Relaxed structures from a DFT study of Sc(acac)3 adsorbed on Al/Sc-terminated Al3Sc(111) precovered with 3.4 C2H5 per nm²

They can include metastable forms and reference structures, such as a clean host or a free molecule. Learned potentials proposed many of the starting structures, and made any amorphous part.

A slab (Al84C29H56O6Sc29), relaxed in rev-vdW-DF2 with the first 56 atoms held:
204
Lattice="15.3199 0 0 -7.66 13.2674 0 0 0 30" pbc="T T F"
Sc 0 0 6
Al 7.66 0 6
Al 2.736 0.948 6
Al 10.396 0.948 6
Sc 5.471 1.895 6
Al 13.131 1.895 6
Al 0.547 2.843 6
Al 8.207 2.843 6
Al 3.283 3.791 6
Sc 10.943 3.791 6
Al -1.641 4.738 6
Al 6.019 4.738 6
Sc 1.094 5.686 6
Al 8.754 5.686 6
Al -3.83 6.634 6
Al 3.83 6.634 6
Al -1.094 7.581 6
Sc 6.566 7.581 6
Al 1.641 8.529 6
Al 9.301 8.529 6
Sc -3.283 9.477 6
Al 4.377 9.477 6
Al -0.547 10.424 6
Al 7.113 10.424 6
Al -5.471 11.372 6
Sc 2.189 11.372 6
Al -2.736 12.32 6
Al 4.924 12.32 6
Al 6.019 0.316 8.364
Al 13.678 0.316 8.364
Al 1.094 1.264 8.364
Sc 8.754 1.264 8.364
Al 3.83 2.211 8.364
Al 11.49 2.211 8.364
Sc -1.094 3.159 8.364
Al 6.566 3.159 8.364
Al 1.641 4.107 8.364
Al 9.301 4.107 8.364
Sc 4.377 5.054 8.364
Al 12.037 5.054 8.364
Al -0.547 6.002 8.364
Al 7.113 6.002 8.364
Al 2.189 6.95 8.364
Sc 9.848 6.95 8.364
Al -2.736 7.897 8.364
Al 4.924 7.897 8.364
Sc 0 8.845 8.364
Al 7.66 8.845 8.364
Al -4.924 9.793 8.364
Al 2.736 9.793 8.364
Al -2.189 10.74 8.364
Sc 5.471 10.74 8.364
Al 0.547 11.688 8.364
Al 8.207 11.688 8.364
Sc -4.377 12.636 8.364
Al 3.283 12.636 8.364
Sc 12.086 0.6 10.667
Al -0.534 1.575 10.72
Al 7.13 1.587 10.699
Sc 2.173 2.482 10.689
Al 0.017 4.43 10.743
Al 10.4 5.371 10.715
Al 5.481 6.308 10.712
Al 0.533 7.254 10.732
Al -4.347 8.237 10.733
Al 1.086 10.105 10.724
Sc -1.041 12.043 10.696
Al 4.418 0.642 10.751
Al 9.876 2.516 10.786
Al 4.908 3.484 10.799
Al 12.622 3.486 10.76
Sc 7.652 4.394 10.837
Al 2.763 5.326 10.774
Sc -2.178 6.314 10.812
Al 8.213 7.254 10.763
Sc 3.253 8.16 10.763
Al -1.621 9.146 10.802
Al 5.982 9.115 10.771
Sc 8.738 10.105 10.835
Al -3.765 11.048 10.759
Al 3.805 11.029 10.752
Al 6.543 11.993 10.789
Al -5.995 12.949 10.81
Al 1.674 12.973 10.782
Al 10.506 0.93 13.016
Al 13.158 1.962 12.951
Al 8.775 5.774 13.03
Al 11.371 6.679 12.981
Al 1.487 8.601 13.044
Al -0.601 10.411 12.986
Al -5.386 11.485 13.018
Al 0.47 2.918 13.059
Al 3.224 3.699 13.057
Sc 10.98 3.819 13.145
Al 9.371 8.482 13.105
Al 4.313 9.472 13.081
Al 6.92 10.407 13.072
Al -2.675 12.423 13.058
Al 7.736 0.042 13.231
Sc 15.288 0.034 13.15
Sc 5.571 1.97 13.157
Al 8.385 2.716 13.243
Sc 1.15 5.726 13.164
Al 3.817 6.51 13.222
Sc 6.529 7.538 13.246
Sc 2.112 11.4 13.194
Al 2.872 1.01 13.312
Al 5.921 4.717 13.27
Sc -3.263 9.543 13.334
Al 4.872 12.349 13.277
Al -1.609 4.774 13.384
Al -1.082 7.596 13.395
O -6.343 12.167 14.579
O 7.065 10.114 14.936
O 9.103 8.484 14.969
C 2.127 0.042 15.123
C 9.179 3.385 15.07
H 9.998 4.141 15.081
C 2.72 6.524 15.098
O -4.338 10.479 15.136
C 0.632 12.362 15.102
C 5.742 12.81 15.135
H 11.954 3.63 15.203
C 5.701 3.756 15.19
C 12.713 4.448 15.217
H 6.832 12.992 15.216
H 4.823 1.725 15.25
H 0.658 5.624 15.277
C -1.864 8.056 15.283
C 6.235 9.032 15.343
H 1.775 10.484 15.321
H 0.451 1.444 15.431
H 8.34 4.026 15.38
C 8.226 7.463 15.385
H 2.532 7.579 15.364
H -2.714 8.755 15.438
H -0.319 11.883 15.386
H 2.786 11.981 15.357
H 4.779 4.274 15.505
H 8.314 0.082 15.59
H 12.553 1.531 15.585
H 6.6 1.779 15.551
H 12.175 5.348 15.56
H 3.698 6.269 15.553
H -2.28 7.089 15.614
H 5.685 11.816 15.598
C 5.653 2.323 15.713
H 6.538 4.278 15.686
C 6.894 7.828 15.671
H 4.382 10.135 15.703
C 1.799 11.55 15.654
H 10.086 1.536 15.829
H 2.002 4.574 15.798
C 1.679 5.624 15.757
H 9.808 6.051 15.826
H -0.251 9.405 15.916
Sc 8.976 10.372 15.881
C -3.875 11.507 15.929
C -4.431 12.751 15.932
C 1.26 0.949 15.998
H -0.944 3.215 15.968
C 12.706 0.547 16.056
C 9.468 2.374 16.186
H 6.291 7.067 16.179
C -0.734 8.468 16.238
C 5.063 9.433 16.207
C -1.602 4.032 16.306
C 8.92 6.492 16.301
H 0.056 7.704 16.27
H -1.864 10.859 16.271
H 11.712 0.183 16.359
H 1.893 1.764 16.385
H 4.481 8.544 16.492
H 3.672 0.189 16.641
H 8.535 1.951 16.591
H -0.958 4.881 16.58
H 8.246 5.693 16.639
H 0.815 0.404 16.848
H 5.427 2.266 16.791
H 1.443 5.953 16.784
H 1.824 11.504 16.755
C -2.756 11.136 16.851
H 13.289 0.714 16.98
H 10.005 2.839 17.033
H 5.431 9.922 17.13
H -2.111 3.692 17.226
H 9.271 7.055 17.184
H -1.095 8.615 17.273
O 7.904 11.368 17.377
H -3.035 10.259 17.456
H -2.494 11.972 17.516
O 9.758 9.43 17.587
C 7.894 11.344 18.658
C 9.602 9.578 18.851
H 5.923 12.122 18.942
H 14.866 0.062 19.051
C 6.94 12.296 19.326
C 8.708 10.495 19.425
H 10.232 7.635 19.481
H -3.81 8.854 19.49
C -4.874 8.688 19.722
H 6.943 12.2 20.418
H 8.636 10.543 20.51
H -5.044 8.858 20.792

A slab (Al84C29H56O6Sc29), relaxed in rev-vdW-DF2 with the first 56 atoms held:
204
Lattice="15.3199 0 0 -7.66 13.2674 0 0 0 30" pbc="T T F"
Sc 0 0 6
Al 7.66 0 6
Al 2.736 0.948 6
Al 10.396 0.948 6
Sc 5.471 1.895 6
Al 13.131 1.895 6
Al 0.547 2.843 6
Al 8.207 2.843 6
Al 3.283 3.791 6
Sc 10.943 3.791 6
Al -1.641 4.738 6
Al 6.019 4.738 6
Sc 1.094 5.686 6
Al 8.754 5.686 6
Al -3.83 6.634 6
Al 3.83 6.634 6
Al -1.094 7.581 6
Sc 6.566 7.581 6
Al 1.641 8.529 6
Al 9.301 8.529 6
Sc -3.283 9.477 6
Al 4.377 9.477 6
Al -0.547 10.424 6
Al 7.113 10.424 6
Al -5.471 11.372 6
Sc 2.189 11.372 6
Al -2.736 12.32 6
Al 4.924 12.32 6
Al 6.019 0.316 8.364
Al 13.678 0.316 8.364
Al 1.094 1.264 8.364
Sc 8.754 1.264 8.364
Al 3.83 2.211 8.364
Al 11.49 2.211 8.364
Sc -1.094 3.159 8.364
Al 6.566 3.159 8.364
Al 1.641 4.107 8.364
Al 9.301 4.107 8.364
Sc 4.377 5.054 8.364
Al 12.037 5.054 8.364
Al -0.547 6.002 8.364
Al 7.113 6.002 8.364
Al 2.189 6.95 8.364
Sc 9.848 6.95 8.364
Al -2.736 7.897 8.364
Al 4.924 7.897 8.364
Sc 0 8.845 8.364
Al 7.66 8.845 8.364
Al -4.924 9.793 8.364
Al 2.736 9.793 8.364
Al -2.189 10.74 8.364
Sc 5.471 10.74 8.364
Al 0.547 11.688 8.364
Al 8.207 11.688 8.364
Sc -4.377 12.636 8.364
Al 3.283 12.636 8.364
Al 7.109 1.586 10.72
Sc 2.248 2.509 10.731
Al 4.948 3.486 10.708
Al 12.572 3.475 10.743
Al 2.748 5.377 10.741
Al 10.398 5.36 10.707
Al 8.18 7.281 10.696
Sc 3.233 8.201 10.671
Al -1.691 9.152 10.74
Sc 8.695 10.127 10.718
Al 1.126 10.171 10.702
Al 6.56 12 10.725
Al 4.34 0.584 10.782
Sc 12.076 0.604 10.797
Al -0.533 1.619 10.818
Al 9.819 2.493 10.768
Al 0.022 4.403 10.756
Sc 7.662 4.43 10.825
Sc -2.204 6.299 10.79
Al 5.462 6.304 10.794
Al 0.533 7.236 10.772
Al -4.394 8.194 10.778
Al 5.985 9.164 10.782
Al -3.863 11.054 10.803
Al 3.821 11.054 10.804
Sc -1.103 12 10.79
Al -6.042 12.948 10.763
Al 1.642 12.957 10.75
Al 9.322 8.518 12.944
Al 10.319 0.964 12.99
Sc 5.411 1.924 13.038
Al 3.4 3.897 13.019
Al 8.894 5.827 12.971
Al 1.602 8.6 12.999
Al 4.378 9.407 12.979
Al -0.571 10.309 12.958
Al 7.632 0.168 13.088
Al 0.647 2.857 13.088
Al -1.62 4.583 13.083
Al 3.827 6.648 13.103
Al -1.042 7.512 13.074
Al -5.494 11.424 13.1
Sc 15.252 0.026 13.164
Al 13.145 1.871 13.243
Sc 10.871 3.741 13.169
Sc 1.173 5.656 13.196
Sc 6.606 7.58 13.157
Sc -3.284 9.414 13.198
Al -2.769 12.334 13.226
Al 2.716 0.946 13.335
Al 8.195 2.829 13.323
Sc 2.116 11.419 13.325
Al 4.904 12.116 13.269
Al 6.046 4.726 13.431
Al 11.485 6.58 13.356
Al 7.081 10.405 13.355
O -1.581 10.108 14.607
O 1.791 8.363 14.852
O -0.69 7.414 14.951
C 3.714 1.431 15.148
C 2.263 7.042 15.149
C -2.18 11.385 15.099
C 3.902 12.226 15.116
C 14.047 1.409 15.151
H 4.786 1.765 15.183
C 9.253 3.382 15.156
H 11.504 3.718 15.241
C -3.764 7.595 15.188
H 7.303 8.152 15.169
H -3.931 8.696 15.2
C 7.137 9.255 15.159
O 0.908 11.132 15.186
H 2.823 12.472 15.151
H 0.558 0.125 15.274
C 6.454 5.56 15.316
H -0.802 2.374 15.396
H 8.833 4.343 15.48
H 7.53 5.738 15.48
C -0.141 6.245 15.467
H 5.962 6.531 15.503
H -4.229 10.698 15.51
H 4.325 13.187 15.454
H 3.747 0.425 15.597
H 8.612 2.602 15.611
C 1.232 6.128 15.6
H -2.768 7.468 15.629
H 6.138 9.395 15.599
H 13.069 1.415 15.668
H 2.834 3.368 15.686
H -2.017 5.186 15.745
H 9.484 7.069 15.722
H 4.243 7.741 15.711
H 9.215 9.637 15.738
H 6.675 12.58 15.73
C 14.87 0.272 15.753
C 10.644 3.212 15.77
Sc 0.116 9.255 15.79
C -1.169 12.184 15.814
H 10.926 2.155 15.863
H 3.759 10.17 15.879
C 0.188 12.081 15.881
C -3.333 11.058 16.047
C 2.923 2.347 16.093
H 1.589 5.225 16.105
C 10.501 7.023 16.145
C 3.43 7.122 16.118
C 8.198 9.797 16.13
H 9.271 0.411 16.197
H 1.898 1.972 16.239
H 4.895 4.319 16.245
C 4.174 11.149 16.169
H 6.512 3.62 16.328
C -1.081 5.405 16.284
H 8.085 10.88 16.292
H 5.253 11.019 16.338
C 5.957 4.57 16.384
H 10.712 5.967 16.371
H 3.822 6.124 16.351
H -1.598 12.991 16.417
H -0.61 4.455 16.569
H -3.65 11.967 16.581
H -0.175 0.474 16.803
H 10.693 3.67 16.774
H -3.028 10.302 16.79
C 0.985 12.982 16.781
H 3.399 2.422 17.088
H 3.084 7.597 17.054
H 10.484 7.573 17.105
H 8.14 9.3 17.115
H 3.72 11.408 17.142
H -1.352 5.959 17.203
O -1.256 8.827 17.318
H 7.98 0.311 17.42
H 6.078 4.969 17.408
H 1.657 12.387 17.419
O 1.349 9.44 17.481
C -1.213 8.775 18.598
C 1.178 9.343 18.746
H -2.871 7.46 18.903
H -3.27 9.175 19.02
C -2.506 8.426 19.283
H 3.195 8.893 19.292
C -0.052 9.021 19.344
H 2.775 10.604 19.404
C 2.396 9.588 19.595
H -2.406 8.377 20.374
H -0.104 8.955 20.43
H 2.195 9.469 20.666

A slab (Al84C29H56O6Sc29), relaxed in rev-vdW-DF2 with the first 56 atoms held:
204
Lattice="15.3199 0 0 -7.66 13.2674 0 0 0 30" pbc="T T F"
Sc 0 0 6
Al 7.66 0 6
Al 2.736 0.948 6
Al 10.396 0.948 6
Sc 5.471 1.895 6
Al 13.131 1.895 6
Al 0.547 2.843 6
Al 8.207 2.843 6
Al 3.283 3.791 6
Sc 10.943 3.791 6
Al -1.641 4.738 6
Al 6.019 4.738 6
Sc 1.094 5.686 6
Al 8.754 5.686 6
Al -3.83 6.634 6
Al 3.83 6.634 6
Al -1.094 7.581 6
Sc 6.566 7.581 6
Al 1.641 8.529 6
Al 9.301 8.529 6
Sc -3.283 9.477 6
Al 4.377 9.477 6
Al -0.547 10.424 6
Al 7.113 10.424 6
Al -5.471 11.372 6
Sc 2.189 11.372 6
Al -2.736 12.32 6
Al 4.924 12.32 6
Al 6.019 0.316 8.364
Al 13.678 0.316 8.364
Al 1.094 1.264 8.364
Sc 8.754 1.264 8.364
Al 3.83 2.211 8.364
Al 11.49 2.211 8.364
Sc -1.094 3.159 8.364
Al 6.566 3.159 8.364
Al 1.641 4.107 8.364
Al 9.301 4.107 8.364
Sc 4.377 5.054 8.364
Al 12.037 5.054 8.364
Al -0.547 6.002 8.364
Al 7.113 6.002 8.364
Al 2.189 6.95 8.364
Sc 9.848 6.95 8.364
Al -2.736 7.897 8.364
Al 4.924 7.897 8.364
Sc 0 8.845 8.364
Al 7.66 8.845 8.364
Al -4.924 9.793 8.364
Al 2.736 9.793 8.364
Al -2.189 10.74 8.364
Sc 5.471 10.74 8.364
Al 0.547 11.688 8.364
Al 8.207 11.688 8.364
Sc -4.377 12.636 8.364
Al 3.283 12.636 8.364
Sc 12.07 0.672 10.679
Al 7.098 1.563 10.706
Sc 2.24 2.51 10.722
Al 4.939 3.478 10.704
Al 12.56 3.495 10.735
Al 10.37 5.347 10.722
Al 2.76 5.385 10.742
Al 5.467 6.334 10.737
Al 8.206 7.265 10.734
Al -1.687 9.142 10.747
Al 5.995 9.185 10.689
Sc 8.713 10.11 10.72
Al 1.133 10.154 10.709
Al 6.563 12.037 10.694
Al 4.338 0.575 10.792
Al -0.528 1.634 10.804
Al 9.808 2.47 10.799
Al 0.022 4.411 10.759
Sc 7.63 4.401 10.834
Sc -2.221 6.308 10.8
Al 0.56 7.227 10.775
Al -4.412 8.176 10.831
Sc 3.288 8.233 10.799
Al -3.857 11.036 10.809
Al 3.856 11.057 10.786
Sc -1.093 11.982 10.804
Al -6.037 12.944 10.76
Al 1.665 12.953 10.771
Al 4.92 12.315 12.931
Sc 5.44 1.925 13.045
Al 3.406 3.879 12.966
Al 8.805 5.793 13.007
Sc 6.597 7.657 13.036
Al 1.589 8.531 13.016
Al -0.559 10.284 12.988
Al 6.977 10.537 12.984
Al 7.663 0.143 13.084
Al 10.433 0.861 13.091
Al 0.609 2.847 13.085
Al -1.628 4.592 13.073
Al -1.037 7.487 13.071
Al -5.465 11.421 13.107
Sc 15.259 0.065 13.193
Al 13.132 1.891 13.247
Al 8.25 2.781 13.232
Sc 10.881 3.727 13.158
Sc 1.192 5.63 13.205
Al 3.93 6.595 13.166
Al 9.187 8.659 13.21
Sc -3.32 9.408 13.223
Al -2.738 12.329 13.238
Al 2.752 0.955 13.291
Al 11.413 6.595 13.326
Sc 2.172 11.349 13.273
Al 4.432 9.523 13.353
Al 6.08 4.809 13.646
O -1.612 10.095 14.614
O 1.724 8.186 14.851
O -0.744 7.3 14.951
C 13.741 1.102 15.148
C 3.731 1.429 15.126
C 9.252 3.334 15.087
C -3.771 7.681 15.146
H 6.993 8.303 15.061
C 8.112 8.401 15.053
H -4.319 8.654 15.136
O 0.884 10.992 15.052
C -2.141 11.398 15.124
H 4.826 1.669 15.179
H 11.473 3.807 15.22
C 2.208 6.885 15.191
C 3.825 10.354 15.197
H 3.403 11.386 15.184
H 7.228 12.488 15.294
H 0.579 0.715 15.378
H 8.749 4.262 15.389
C -0.2 6.104 15.429
H 12.798 0.629 15.477
H 8.652 2.508 15.516
H 8.472 7.448 15.459
H -2.747 7.896 15.474
H 3.69 0.424 15.58
H 13.794 2.103 15.616
H 2.939 3.415 15.623
C 1.172 5.985 15.619
H -4.194 10.779 15.587
C 14.915 0.275 15.662
C 10.63 3.266 15.745
C 6.055 4.403 15.682
H -2.082 5.061 15.685
H 4.254 7.474 15.698
H 3.057 9.721 15.652
H 8.199 10.51 15.686
H 5.86 10.999 15.722
Sc 0.068 9.142 15.756
C 0.279 11.995 15.775
C -1.073 12.166 15.791
H 9.618 0.057 15.928
H 10.974 2.232 15.882
H 6.493 3.41 15.888
H 4.976 4.293 15.882
H 9.974 6.326 15.916
C 3.001 2.404 16.059
H 1.504 5.071 16.119
C 3.392 6.949 16.138
C 8.42 9.504 16.076
C 5.023 10.426 16.148
C -3.277 11.111 16.102
H 1.967 2.075 16.248
C -1.145 5.257 16.229
C 10.888 6.838 16.251
H 3.718 5.936 16.414
H 5.407 9.42 16.381
H 9.483 9.493 16.357
H -1.435 13 16.402
H -0.682 4.293 16.484
H 7.734 5.542 16.537
H 6.213 6.437 16.487
C 6.643 5.436 16.65
H 11.577 6.055 16.596
C 1.223 12.828 16.589
H 10.622 3.766 16.729
H -3.543 12.027 16.652
H 14.941 0.177 16.76
H -2.977 10.341 16.833
H 3.508 2.493 17.037
H 7.835 9.367 17.004
H 3.097 7.491 17.055
H 10.625 7.454 17.131
H 4.745 10.902 17.108
H 8.348 0.33 17.164
H -1.406 5.787 17.165
O -1.272 8.744 17.318
H 1.792 12.183 17.28
O 1.325 9.397 17.417
H 6.457 5.165 17.706
C -1.212 8.761 18.599
C 1.172 9.367 18.688
H -2.837 7.431 19.006
H -3.273 9.142 19.017
H 3.194 8.952 19.242
H 2.778 10.668 19.234
C -2.49 8.428 19.319
C -0.047 9.065 19.317
C 2.4 9.669 19.503
H -2.378 8.451 20.41
H -0.086 9.057 20.404
H 2.211 9.629 20.582

A slab (Al84C29H56O6Sc29), relaxed in rev-vdW-DF2 with the first 56 atoms held:
204
Lattice="15.3199 0 0 -7.66 13.2674 0 0 0 30" pbc="T T F"
Sc 0 0 6
Al 7.66 0 6
Al 2.736 0.948 6
Al 10.396 0.948 6
Sc 5.471 1.895 6
Al 13.131 1.895 6
Al 0.547 2.843 6
Al 8.207 2.843 6
Al 3.283 3.791 6
Sc 10.943 3.791 6
Al -1.641 4.738 6
Al 6.019 4.738 6
Sc 1.094 5.686 6
Al 8.754 5.686 6
Al -3.83 6.634 6
Al 3.83 6.634 6
Al -1.094 7.581 6
Sc 6.566 7.581 6
Al 1.641 8.529 6
Al 9.301 8.529 6
Sc -3.283 9.477 6
Al 4.377 9.477 6
Al -0.547 10.424 6
Al 7.113 10.424 6
Al -5.471 11.372 6
Sc 2.189 11.372 6
Al -2.736 12.32 6
Al 4.924 12.32 6
Al 6.019 0.316 8.364
Al 13.678 0.316 8.364
Al 1.094 1.264 8.364
Sc 8.754 1.264 8.364
Al 3.83 2.211 8.364
Al 11.49 2.211 8.364
Sc -1.094 3.159 8.364
Al 6.566 3.159 8.364
Al 1.641 4.107 8.364
Al 9.301 4.107 8.364
Sc 4.377 5.054 8.364
Al 12.037 5.054 8.364
Al -0.547 6.002 8.364
Al 7.113 6.002 8.364
Al 2.189 6.95 8.364
Sc 9.848 6.95 8.364
Al -2.736 7.897 8.364
Al 4.924 7.897 8.364
Sc 0 8.845 8.364
Al 7.66 8.845 8.364
Al -4.924 9.793 8.364
Al 2.736 9.793 8.364
Al -2.189 10.74 8.364
Sc 5.471 10.74 8.364
Al 0.547 11.688 8.364
Al 8.207 11.688 8.364
Sc -4.377 12.636 8.364
Al 3.283 12.636 8.364
Al 4.418 0.648 10.748
Sc 12.089 0.597 10.666
Al -0.531 1.569 10.72
Al 7.135 1.593 10.697
Sc 2.175 2.487 10.702
Al 0.001 4.418 10.727
Al 10.401 5.368 10.714
Al 5.477 6.306 10.719
Al 0.529 7.253 10.703
Al -4.348 8.243 10.731
Al 1.088 10.113 10.715
Sc -1.038 12.049 10.696
Al 9.878 2.52 10.79
Al 4.907 3.484 10.798
Al 12.618 3.483 10.757
Al 2.776 5.329 10.778
Sc -2.181 6.312 10.807
Al 8.22 7.255 10.775
Sc 3.25 8.153 10.774
Al -1.622 9.148 10.803
Al 5.981 9.108 10.766
Sc 8.735 10.109 10.831
Al -3.761 11.048 10.754
Al 3.811 11.023 10.756
Al 6.542 11.988 10.796
Al -5.994 12.954 10.811
Al 1.678 12.973 10.781
Sc 7.653 4.403 10.858
Al 10.515 0.928 13.01
Al 13.165 1.965 12.95
Al 11.368 6.678 12.971
Al 1.474 8.609 13.008
Al -0.599 10.414 12.988
Al -5.381 11.489 13.009
Al -2.674 12.425 13.048
Sc 5.577 1.977 13.144
Al 0.471 2.942 13.083
Al 3.2 3.719 13.098
Sc 1.115 5.733 13.055
Al 8.778 5.784 13.071
Al 9.373 8.504 13.09
Al 4.317 9.464 13.082
Al 6.919 10.39 13.089
Al 7.746 0.048 13.229
Sc 15.293 0.031 13.157
Sc 10.987 3.822 13.15
Sc 6.524 7.517 13.234
Sc 2.117 11.403 13.191
Al 2.888 1.017 13.321
Al 8.398 2.711 13.265
Al 5.895 4.708 13.264
Sc -3.26 9.552 13.336
Al 4.881 12.346 13.278
Al -1.603 4.78 13.386
Al 3.798 6.538 13.363
Al -1.095 7.594 13.384
O -6.321 12.156 14.577
O 9.135 8.483 14.948
O 7.091 10.115 14.966
C 2.147 0.032 15.12
C 9.236 3.345 15.091
C 5.772 3.625 15.147
H 10.041 4.117 15.096
H 1.426 6.451 15.07
C 2.541 6.59 15.098
O -4.306 10.472 15.149
C 0.632 12.349 15.096
C 5.762 12.802 15.132
H 5.081 1.476 15.176
C -2.566 4.456 15.232
H 6.859 12.936 15.216
H 12.014 3.624 15.267
C 8.258 7.423 15.302
C -1.89 8.049 15.267
H 1.801 10.486 15.309
H 0.46 1.422 15.417
H 8.401 3.964 15.447
H 2.617 7.662 15.37
H -2.683 8.809 15.426
C 6.304 9.037 15.414
H -0.314 11.857 15.372
H 2.789 11.999 15.374
H 4.873 4.158 15.476
H 8.298 0.067 15.588
H 12.602 1.54 15.571
H 6.625 4.157 15.602
H 12.215 5.352 15.58
H -2.382 7.111 15.575
H 5.667 11.811 15.595
C 5.732 2.213 15.731
C 6.931 7.812 15.652
H 4.413 10.089 15.711
C 1.805 11.55 15.654
H 10.123 1.447 15.752
H 6.728 1.762 15.822
H 9.857 6.05 15.828
H -0.166 9.238 15.939
Sc 9.016 10.359 15.887
C -3.844 11.507 15.934
C -4.409 12.748 15.932
C 1.276 0.941 15.987
H -0.911 3.207 15.958
C 12.762 0.563 16.054
H 2.914 4.671 16.081
C 9.576 2.307 16.169
H 6.326 7.047 16.15
C 5.105 9.418 16.244
C -1.486 4.094 16.267
C 3.039 5.748 16.282
C 8.944 6.481 16.264
H -0.045 7.512 16.311
C -0.75 8.355 16.251
H -1.838 10.837 16.284
H 11.775 0.212 16.393
H 1.9 1.77 16.361
H -0.765 4.919 16.383
H 4.105 5.932 16.492
H 4.547 8.519 16.544
H 3.689 0.191 16.639
H 8.276 5.672 16.59
H 8.665 1.921 16.652
H 5.261 2.205 16.731
H 0.838 0.402 16.845
H 1.815 11.489 16.754
C -2.726 11.142 16.86
H 13.374 0.742 16.957
H 10.206 2.735 16.969
H 2.476 5.977 17.204
H 9.251 7.065 17.151
H 5.445 9.942 17.158
H -1.924 3.882 17.26
H -1.125 8.545 17.273
O 7.941 11.38 17.368
H -3.013 10.282 17.486
H -2.45 11.987 17.506
O 9.774 9.427 17.604
C 7.93 11.374 18.649
C 9.618 9.591 18.866
H 5.97 12.186 18.914
H 14.932 0.105 19.026
C 6.987 12.345 19.304
C 8.735 10.527 19.427
H 10.199 7.646 19.53
H -3.81 8.827 19.505
C -4.875 8.696 19.749
H 6.981 12.256 20.397
H 8.662 10.589 20.511
H -5.034 8.893 20.816
